Calculated properties

Formula	Space group	Functional	Result
NaCuTiS3	Pnma	r2SCAN	mean atomic volume 18 Å³/atom
Mo$_2$AlCsO$_8$	P-3m1	HSE06	calculated E$_{gap}$ 5.6 eV